DFT results

compound & method & remark & jump rate per path along the easiest diffusion direction at 25 °C [s⁻¹] & jump rate per path along the easiest diffusion direction at 100 °C [s⁻¹] & jump rate per path along the easiest diffusion direction at 250 °C [s⁻¹] & jump rate per path along the easiest diffusion direction at 400 °C [s⁻¹] \\
\hline
single Ir adatom on Mo(110)-(2×1)-O with 0.5 ML of O in threefold hollow sites & transition-state theory on rev-vdW-DF2 with r²SCAN+rVV10's prefactor & the same calculation in r2SCAN+rVV10 missed its lab check on barriers; the adatom is metastable, as it's lower once it enters or rearranges the surface & 2.3e-05 & 0.059 & 460 & 66000 \\
single Cu adatom on Cu(111) with a 3:1 Cu:Pb mixed surface layer & transition-state theory on r²SCAN+rVV10 & not checked against measurements; the added element's arrangement is assumed & 7800 & 400000 & 3.6e+07 & 4.3e+08 \\